An O atom (neighbours Ga at 1.78 Å (which has 4 O), Zn at 1.97 Å (4 O), Zn at 1.97 Å (3 O); 2.96 Å from the defect) at an O vacancy holding two H (charge 0; as two H on metals; the missing O was bonded to 2 Ga and 1 Zn; nearest metals Zn at 1.7 Å, Ga at 2.0 Å, Ga at 2.7 Å, Zn at 2.8 Å and Zn at 3.5 Å) in low-density amorphous structure of InGaZnO₄ at 5.24 grams per cubic centimetre was studied in r²SCAN (remark: not checked against measurements; a learned potential made the glass; includes a lasting rearrangement of the glass; with the core hole its sign may differ), where its initial-state O 1s core-level binding energy shift relative to the O average in the defect-free film equals 0.21 eV and its O 1s BE shift (initial state only, same atom, defective minus pristine) equals 0.46 eV.